r2SCAN+rVV10 run on amorphous SiO2 with 4.1 OH per nm², band of the O-H stretch of OH bonded to Hf (one mode per cell) at the reacting site after the step (O)2Hf(NEtMe)2* + H2O → (O)2Hf(NEtMe)(OH)* + HNEtMe (earlier: Hf(NEtMe)4 binds at O-H and loses NEtMe as HNEtMe, then the grafted group loses NEtMe as HNEtMe to another O-H), 1.5 nm² cell (remark: not checked against measurements; one small patch, and a learned potential made the glass; the product may have lower forms) finished: IR intensity per cell with the field normal to the surface = 110 km/mol